With DFT (PBEsol), we obtain for polar orthorhombic (Pca21) HfO$_{2}$ with Sr on 3.12% of the cation sites and compensating vacancies on 1.56% of the O sites ((111) film, -3% biaxial strain, Hf$_{31}$SrO$_{63}$ SQS cell, homogeneous polarization switching via the tetragonal phase) (remark: the same calculation in r2SCAN+rVV10 missed its lab check; the tetragonal structure is no minimum here, so the path may pass by others; real films switch at far lower fields) a homogeneous-switching coercive field from the path's steepest slope, forward of 23.1 MV/cm and an intrinsic coercive field for backward switching, from the steepest slope of the energy path of 19.1 MV/cm. With DFT (r2SCAN), we obtain for wz-Al$_{0.75}$Sc$_{0.25}$N with a cation-site B concentration of 8.33% ((0001)-oriented film at +2% epitaxial strain, biaxial, one Al$_{32}$Sc$_{12}$B$_{4}$N$_{48}$ special quasirandom structure, uniform switching through the hexagonal layered (h-BN-type) phase) (remark: the same calculation in r2SCAN+rVV10 missed its lab check; real films switch at far lower fields) a homogeneous-switching coercive field from the path's steepest slope, forward of 17.9 MV/cm and an intrinsic coercive field for backward switching, from the steepest slope of the energy path of 18.7 MV/cm. Calculations on (Ca, Hf)-codoped w-Al$_{0.75}$Sc$_{0.25}$N with Ca on 2.08% and Hf on 2.08% of cation sites (zero stress, single Al$_{34}$Sc$_{12}$HfCaN$_{48}$ SQS, homogeneous polarization switching via the nonpolar h-BN-like phase) with DFT (LDA) (remark: the same calculation in r2SCAN+rVV10 missed its lab check; real films switch at far lower fields) yield a homogeneous-switching coercive field from the path's steepest slope, forward of 12.5 MV/cm and an intrinsic coercive field for backward switching, from the steepest slope of the energy path of 11.5 MV/cm. Calculations on polar orthorhombic (Pca21) Hf0.5Zr0.5O2 with Ce on 6.25% of the cation sites ((001) film at +1% biaxial strain, one quasi-random Hf15Zr15Ce2O64 cell, uniform polarization reversal through the tetragonal structure) with r²SCAN+rVV10 (remark: this method missed its lab check; the tetragonal structure is no minimum here, so the path may pass by others; real films switch at far lower fields) yield a homogeneous-switching coercive field from the path's steepest slope, forward of 11.8 MV/cm and an intrinsic coercive field for backward switching, from the steepest slope of the energy path of 11.7 MV/cm. With r²SCAN+rVV10, we obtain for polar orthorhombic (Pca21) Hf0.5Zr0.5O2 ((111) film at -2% biaxial strain, one quasi-random Hf16Zr16O64 cell, uniform polarization reversal with oxygen crossing the cation planes, through Pbcm) (remark: this method missed its lab check; real films switch at far lower fields) a homogeneous-switching coercive field from the path's steepest slope, forward of 14.6 MV/cm and an intrinsic coercive field for backward switching, from the steepest slope of the energy path of 14.6 MV/cm. Calculations on wz-ZnO with a cation-site Mg concentration of 16.7% ((0001)-oriented film at -2% epitaxial strain, biaxial, one Zn$_{40}$Mg$_{8}$O$_{48}$ special quasirandom structure, uniform switching through the hexagonal layered (h-BN-type) phase) with DFT (LDA) (remark: the same calculation in r2SCAN+rVV10 missed its lab check; real films switch at far lower fields) yield a homogeneous-switching coercive field from the path's steepest slope, forward of 42.4 MV/cm and an intrinsic coercive field for backward switching, from the steepest slope of the energy path of 42.4 MV/cm. Calculations on polar orthorhombic (Pca21) Hf$_{0.5}$Zr$_{0.5}$O$_{2}$ with Mg on 3.12% of the cation sites and compensating vacancies on 1.56% of the O sites ((111) film, 0% biaxial strain, Zr$_{16}$Hf$_{15}$MgO$_{63}$ SQS cell, homogeneous polarization switching via the tetragonal phase) with DFT (LDA) (remark: the same calculation in r2SCAN+rVV10 missed its lab check; real films switch at far lower fields) yield a homogeneous-switching coercive field from the path's steepest slope, forward of 10.8 MV/cm and an intrinsic coercive field for backward switching, from the steepest slope of the energy path of 10.1 MV/cm. With r²SCAN+rVV10, we obtain for polar orthorhombic (Pca21) Hf$_{0.5}$Zr$_{0.5}$O$_{2}$ with Gd on 6.25% of the cation sites and compensating vacancies on 1.56% of the O sites (0 GPa, one Hf$_{15}$Zr$_{15}$Gd$_{2}$O$_{63}$ quasirandom supercell, spatially uniform +P to −P switching, tetragonal pathway) (remark: this method missed its lab check; the tetragonal structure is distorted; real films switch at far lower fields) a homogeneous-switching coercive field from the path's steepest slope, forward of 11.2 MV/cm and an intrinsic coercive field for backward switching, from the steepest slope of the energy path of 7.9 MV/cm.